Computed values

rev-vdW-DF2 run on the reaction CH2OH* → HCHO* + H* on Mo(110) finished: oxygen-hydrogen distance in the activated complex (bond being broken) = 1.30 Å, imaginary frequency of the transition state (magnitude, rigid slab) = 1376 1/cm, net Bader charge on the adsorbate in the activated complex = -0.76 e, change in forward activation energy on including zero-point energy = -0.18 eV